Compound	Functional	Remark	log10 of the forward rate coefficient in s⁻¹ per surface site at 200 °C, for unit coverages of the reactants	log10 of the forward rate coefficient in s⁻¹ per surface site at 300 °C, for unit coverages of the reactants	log10 of the forward rate coefficient in s⁻¹ per surface site at 400 °C, for unit coverages of the reactants
surface reaction MoO2Br2(ads) + H(ads) → MoO2Br(ads) + HBr(ads) on Mo(110)	harmonic transition-state theory on RPBE//rev-vdW-DF2	only an estimate, as no saddle converged	-9.1	-5.0	-2.0